First-principles data

r²SCAN+rVV10 predicts that a lone Cu adatom on stepped Os(0001) at the B step (triangular microfacet) has a distance to the closest Os atom at the foot of the step of 2.47 Å, a Bader charge at the foot of the step of 0.13 e and an absolute Hirshfeld spin magnetic moment at the base of the step of 0.00 μB.